formula & system & functional & remark & favoured charge state with the Fermi level at the valence band edge of monoclinic HfO₂ [e] & stable charge with the Fermi level at the CBM of monoclinic HfO₂ [e] \\
\hline
H interstitial (H_i) near the interface, m-HfO₂(001) on a-SiO₂ & on the a-SiO₂ side, 1.5 Å from interface 1, bonds: 1 O at charge +1, 1 Si at charge -1 & r2SCAN & one site in one model; shallow levels aren't counted & 1 & -1 \\